Calculated properties

We ran WC on AuCoO2 (space group R-3m) (remark: doubtful: the gap is so narrow that the bands may be crossed or inverted) and found that its calculated band gap is 0.08 eV.
We ran DFT (r2SCAN) on VTa3Nb2C6 (space group P3m1) (on the lattice of HfTa3Nb2C6) and found that its density of states within about 0.4 eV of the Fermi level is 0.388 states/eV per atom.
We ran DFT (PBEsol) on Fe2Zn2OTe3 (space group C222) and found that its formation energy is -0.16 eV per atom.
When Pt3S2Se4 (space group P3m1) is calculated with rVV10, the lowest optical phonon at the zone centre (negative if imaginary) is 28.74 cm⁻¹.
We ran DFT (PBEsol) on Nb4CuSn (space group I422) (lattice fixed to that of Nb4CuGa) and found that its lowest optical phonon at the zone centre (negative if imaginary) is 99.42 cm⁻¹.
When Cd6SeS3Te2 (space group C2) is calculated with DFT (PBEsol), the bulk modulus is 52 GPa.
We ran r²SCAN+D3(BJ) on AlGaV2O8 (space group Cm) (remark: doubtful: it includes the strain energy of another functional's geometry) and found that its formation energy is -2.58 eV per atom.
When Hg2Cd2Se3Te (space group Pm) is calculated with Stillinger-Weber (force field), the shear modulus (Hill average) is 21.73 GPa, the Young's modulus (Hill average) is 56.84 GPa, the Poisson's ratio (Hill average) is 0.308, the longitudinal speed of sound in a polycrystal is 3.343 km/s, the transverse speed of sound in a polycrystal is 1.762 km/s and the elastic Debye temperature is 190.1 K.
We ran DFT (r2SCAN) on CsIrS2 (space group R3m) and found that its electron effective mass is 0.50 electron masses.
We ran DFT (PBEsol) on BaCu2GeS4 (space group P3_121) (ε_biax = +1.6% in the (0001) plane) and found that its energy relative to the unstrained cell is 3.711 meV/atom and its mean in-plane stress, positive in tension is 1.739 GPa.
When Sc4SbS4 (space group I4/m) (lattice fixed to that of Sc4AsS4) is calculated with DFT (r2SCAN), the phonon-limited resistivity at 300 K is 34.8 μΩ cm.
We ran hybrid DFT (HSE06) on BAlAs2 (space group Pmm2) (+3% (001) biaxial strain, out-of-plane dimension fixed) and found that its mean distance to the nearest neighbour is 2.225 Å, its shortest distance from As to its first shell of neighbours is 2.124 Å and its longest distance from As to its first shell of neighbours is 2.475 Å.
When NaLiBeS2 (space group Ima2) is calculated with DFT (r2SCAN), the formation energy is -1.30 eV per atom.
When In4TeSe2S (space group Cm) (ε_biax = -3% in the (100) plane) is calculated with rVV10 (remark: without LO-TO splitting), the highest zone-center phonon is 261 cm⁻¹.
We ran DFT (PBEsol) on CaMgO2 (space group Pmmn) and found that its volume is 11.5 Å³ per atom.
When In3Ga2AlSb6 (space group Pmm2) is calculated with DFT (r2SCAN), the formation energy is -0.22 eV per atom.